Compound & Space group & System & Functional & Remark & Result \\
\hline
polar orthorhombic (Pca21) HfO2 with Ho on 18.8% of the cation sites and compensating vacancies on 4.69% of the O sites & - & stress-free, one quasi-random Hf26Ho6O61 cell & GGA-PBEsol & not checked against measurements; the polar phase is strongly distorted & lattice constant a 5.201 Å; unit-cell parameter b 5.092 Å; cell parameter c 5.116 Å \\
pristine (101̄0)-oriented slab of wurtzite-phase ZnO & - & surface O atom (bonded to H and 3 Zn; donating an H bond to S; 0.1 Å below the adsorbate-free surface's top heavy atom) beside reacted EtSH (split into C2H5S (on Zn) and H (on O)), coverage 0.75 per nm² & HSE06 ΔSCF on r²SCAN+rVV10 geometries & its lab check passed, but had no case like this; other products may be lower & BE(O 1s) relative to E_vac of the surface prior to adsorption (single-line experimental calibration) 536.87 eV; O 1s binding energy shift relative to the substrate peak 1.49 eV \\
hydroxylated α-quartz SiO₂(0001) (9.7 geminal silanols/nm²) & - & etch step (*O)SiF3 + HCl(g) + NH3(g) → *OH + NH3(g) + SiClF3(g) (HCl breaking the last Si-O back bond, with NH3 as the proton's relay; once the site has reacted with 1 HF), 1.44 nm² cell & HSE06-D3(BJ)//r²SCAN+rVV10 with a CCSD(T) cluster correction & not checked against measurements; a proton is already shared or passed in the adsorbed state & total adsorption energy of the two co-adsorbed reactants (negative for exothermic adsorption) -1.19 eV \\
rutile SnO₂ & - & point defect Au_Sn, in its lowest form at each charge & HSE06 hybrid DFT & the spin is unsure; the supercell may bias an open shell's anisotropy; a doubtful electronic state; not checked against measurements & ε(0/-1) − E_VBM at ΔV/V = -1.5% (hydrostatic) 2.684 eV; ε(0/-1) − E_VBM at ΔV/V = +1.5% (hydrostatic) 2.459 eV; Fermi level above EV at which the stable charge state changes between 0 and -1, with -2% biaxial strain in the (001) plane 2.836 eV; thermodynamic transition level ε(0/-1) relative to the valence band maximum, uniaxial stress along [100] giving -1% strain 2.597 eV; thermodynamic transition level ε(0/-1) relative to the valence band maximum, uniaxial stress along [100] giving +1% strain 2.544 eV \\
aqueous conversion of [Pt(SO4)(OH)(H2O)2]⁻ (square planar, singlet, ligand bound by 1 sulfuryl O) to [Pt(SO4)(OH)(H2O)]⁻ (square planar, singlet, ligand bound by 2 sulfuryl O) & - & balanced by liquid water; ligand, in any protonation state: sulfate & r²SCAN-D4/SMD//B3LYP-D4 with no outer waters & not checked against measurements & standard ΔG at 25 °C 9.6 kJ mol⁻¹ \\
amorphous organosilica (SiCOH) with a quarter of its siloxane linkages replaced by Si-CH₂-Si (represented by Si₃₂C₁₆O₄₈H₃₂) & - & reaction Si-O + H2S → Si-SH + H-O of one molecule with one Si-O bond, at one 1.62 Å bond picked for a low product, with the attacked Si bonded to 4 O, and the leaving O to 2 Si at an angle of 131° to the bond & transition-state theory on r²SCAN+rVV10 & not checked against measurements; the glass is a bond-switching model; may be several orders of magnitude too high; no tunnelling or back reaction & lg k at 25 °C (rate constant k in s⁻¹, reactant molecule already beside the bond) -36.2; log10 per-bond rate (s⁻¹, equilibrated with 1 bar of gas, 25 °C) -36.8 \\
Mo₃Si & Pm3̄n & vacancy-assisted tantalum migration, on Mo's site, paired with a vacancy of Mo & r2SCAN meta-GGA & not checked against measurements & vacancy–solute binding energy, positive for attraction 0.14 eV \\
the reaction H2O* → OH* + H* on Ru(0001) precovered with 11.8 F per nm² & - & 1.02 nm² cell & rev-vdW-DF2 & this method missed its lab check on clean surfaces' barriers; the barrier may be too high, as the path starts above the reactants' lowest state & barrier height from the adsorbed reactant to the transition state 2.32 eV; reverse activation barrier from the separately adsorbed products 0.79 eV; transition-state level on the energy profile, with the gas-phase reactant as zero 0.85 eV; transition-state destabilisation relative to the clean surface, both energies referenced to the gas (positive = less stable) 0.66 eV \\
MgZnO2 (Pmc21) with Sn on 6.25% of the Zn sites (1.3×10²¹ cm⁻³) & - & ordered alloy, periodic array of neutral dopants, at the undoped r2SCAN lattice, no spin-orbit coupling & LAK on r²SCAN geometries & not checked against measurements & conduction electron group velocity as a fraction of the undoped band's at the filling level for one electron per dopant atom, corrected for folding by the dopant superlattice 0.90; Bloch character of the unfolded conduction band at the filling level for one electron per dopant atom 74 %; Sn contribution to the conduction band at the energy reached by filling it with one electron per dopant 6.1 %; contribution of the replaced host atom to the conduction band before doping, at the Fermi level for one electron per dopant 2.0 % \\
wurtzite AlN & - & Zr_Al-Hf_Al complex, charge -1, spin 1/2, about Cs symmetry, nucleus: Zr with 5 N at 2.11 to 2.67 Å, part of the defect and with the most spin & PBEsol on HSE06 geometries & hardly checked against measurements for such a metal; much of the isotropic part may be the PAW potential's error; the isotropic part is numerically unsure by about 3 MHz; the orbital term is left out, and may be large; the isotropic part lacks core polarization & ⁹¹Zr Fermi contact term A_iso 8.69 MHz \\
unmodified cobalt (0001) & - & ordered monolayer of the thiol C11H22S (R-SH → RS* + ½ H2, R = undec-10-enyl), 3.81 molecules per nm², 1 per cell & optB88-vdW on rev-vdW-DF2 geometries & not checked against measurements & energy change per molecule on reaction of the gas with the uncoated surface (negative if energy is released) -2.81 eV \\
gallium vacancy near the interface of Al₂O₃ with the (110) surface of In₀.₅Ga₀.₅As & - & 5.0 Å into the In0.5Ga0.5As from interface 1, the upper (110) face of In0.5Ga0.5As against Al2O3, at a site bonded to 4 As & HSE06 hybrid DFT & one site in one model; a metastable level; includes a wider rearrangement of the stack; not converged with the cell's size; this method missed its lab check & (-2/-3) charge transition level above the VBM of In₀.₅Ga₀.₅As 0.33 eV; CTL (-2/-3) depth below the In₀.₅Ga₀.₅As CBM 0.19 eV; (-2/-3) charge transition level above the VBM of amorphous Al₂O₃ 4.39 eV; energy from the -2/-3 transition level up to the amorphous Al₂O₃ CBM 1.05 eV \\
otherwise hydrogen-covered (0001̄) face of 4H-SiC & - & reaction F* + H* → HF(g) (recombinative desorption) at two neighbouring top atoms (C-F and C-H), 0.98 nm² cell & HSE06-D3(BJ)//r²SCAN+rVV10 & its k-points omit Γ, so the gap may be too wide & calculated HOMO–LUMO gap of the thin slab before reaction (including surface states) 3.76 eV; highest occupied orbital energy E_HOMO of the unreacted slab (vacuum level at zero) -4.99 eV; slab LUMO energy relative to vacuum before the reaction step -1.22 eV; calculated thin-slab band gap including surface states after the reaction and removal of any gaseous product 1.88 eV; highest occupied level of the slab relative to the vacuum level after the reaction and removal of any gaseous product -4.75 eV; E_LUMO of the reacted slab vs. vacuum (any gas-phase product removed) -2.88 eV \\
HfO2 & Pca21 & Ti on Hf's site next to Zr on Hf's site, charge -2, spin 1, about C1 symmetry, nucleus: Hf with 7 O at 2.06 to 2.22 Å, 3.45 Å from the atom with the most spin & PBEsol on HSE06 geometries & the electron may be partly the host's own & local spin population from Voronoi analysis 0.019 electrons \\
amorphous In-Zn oxide (In:Zn = 1:2) & - & O atom (bonded to 4 In at 2.12 to 2.34 Å), defect-free, quenched sample 4 & r²SCAN with semicore states & such values missed their lab check; a learned potential made the glass & ¹⁷O quadrupole coupling constant (C_Q) 2.54 MHz \\
solid C6H18AsCl2NSi2 (SMILES C[Si](C)(C)N([As](Cl)Cl)[Si](C)(C)C) & - & molecular crystal, space group P-1, 2 formula units per primitive cell & rev-vdW-DF2 & this method missed its lab check on differences between like compounds & ΔZPE of sublimation -1.1 kJ mol⁻¹ \\
TiAl3 & I4/mmm & Sb migration by the vacancy mechanism, on Al's site, paired with a vacancy of Al & optB86b-vdW on r²SCAN geometries & the same calculation in r2SCAN missed its lab check; an upper bound & extrinsic diffusion activation energy (fixed vacancy concentration) 0.48 eV \\
glassy SrTiO₃ & - & reaction Sr-O + HF → Sr-F + H-O of one molecule with one Sr-O bond, at one 2.55 Å bond picked for a low transition state, with the attacked Sr bonded to 6 O, and the leaving O to 1 Ti and 3 Sr at angles of 93°, 100° and 143° to the bond & r²SCAN+rVV10 & a learned potential made the glass; other bonds change too; the molecule falls apart with no barrier; the attacked bond doesn't fully break & ΔZPE of reaction (vs. free molecule + bare glass) 0.08 eV \\
rhombohedral Bi2Se3 & R-3m & interstitial O, with the pure elements as reservoirs & rev-vdW-DF2 with HSE06 band edges & a lower state may be missing; not checked against measurements & ΔHf (EF = E_VBM + Eg/2) -0.38 eV; lowest-formation-energy charge state at midgap 0.00 e \\
amorphous In-Ga oxide (In:Ga = 1:1) & - & In atom (neighbours O at 2.01, 2.07, 2.13, 2.15 and 2.30 Å; nearest metal Ga at 3.03 Å; 2.38 Å from the defect) at an O vacancy (charge +2; the missing O was bonded to 3 In and 1 Ga; nearest metals In at 2.4 Å, In at 2.5 Å, Ga at 2.7 Å, In at 2.7 Å and Ga at 3.2 Å) & HSE06 on r²SCAN geometries & such values missed their lab check, which had only other elements; a learned potential made the glass; the structure isn't a minimum in HSE06 & ¹¹⁵In NQCC (C_Q) -334 MHz; asymmetry ηQ of the quadrupole coupling tensor 0.86 \\
Cl-terminated Si₀.₅Ge₀.₅(100)-(2×1) (one Cl per dimer atom) & - & one impact of a neutral 5 eV H atom, incident along the normal, on a line that passes 0.53 Å from Cl 2.0 Å above the top and 1.22 Å from Ge at the top, slab at 0 K, at the moment of the greatest force on the projectile & r2SCAN meta-GGA & not checked against measurements; one trajectory, not a mean & potential energy V (zero for the slab at rest with the projectile far away) 3.41 eV \\
N at the O site near the Al₀.₂₅Ga₀.₇₅N(0001) interface with Al₂O₃ on top & - & 4.7 Å into the amorphous Al2O3 from interface 1, the Ga face, (0001), of Al0.25Ga0.75N against Al2O3, at a site bonded to 3 Al & HSE06 hybrid DFT & one site in one model; a metastable level; includes a wider rearrangement of the stack; this method missed its lab check & (+2/+1) charge transition level above the VBM of Al₀.₂₅Ga₀.₇₅N 1.44 eV; CTL (+2/+1) depth below the Al₀.₂₅Ga₀.₇₅N CBM 2.27 eV; (+2/+1) charge transition level above the VBM of amorphous Al₂O₃ 2.04 eV; energy from the +2/+1 transition level up to the amorphous Al₂O₃ CBM 3.39 eV; (+1/0) charge transition level above the VBM of Al₀.₂₅Ga₀.₇₅N 0.72 eV; CTL (+1/0) depth below the Al₀.₂₅Ga₀.₇₅N CBM 2.99 eV \\
dangling bond of O3≡Si• type near the SiO₂/Si₀.₅Ge₀.₅(001) interface (Si₀.₅Ge₀.₅ strained to Si) & - & 3.6 Å into the amorphous SiO2 from interface 2, total charge 0, reaction: Si• + NH3 → Si-NH2 + H & LC-ωPBE + transition-state theory with a kT/h prefactor & one path at one site in one model; the bonds that change differ from those named; an end point may not be fully relaxed; more than one step, with one saddle converged; the products have a lower arrangement; not checked against measurements & log10 kr (s⁻¹, ZPE-corrected, T = 125 °C) 7.6; log10 kr (s⁻¹, ZPE-corrected, T = 400 °C) 10.0 \\
Ti(0001) with 3.4×10¹⁴ cm⁻² Br adsorbed on the terrace & - & etch step *TiBr2 + *Br → TiBr3(g) (the Ti is an adatom, and takes Br from the terrace), 1.19 nm² cell & transition-state theory on r²SCAN+rVV10 & not checked against measurements; a higher saddle may lie on the way; r2SCAN+rVV10's magnetism here may be an artefact; the products lie above the transition state & log10 of the rate constant for crossing the barrier (in s⁻¹) at 25 °C 10.3; log10 of the rate constant for crossing the barrier (in s⁻¹) at 250 °C 11.4; log10 of the rate constant for crossing the barrier (in s⁻¹) at 600 °C 11.9 \\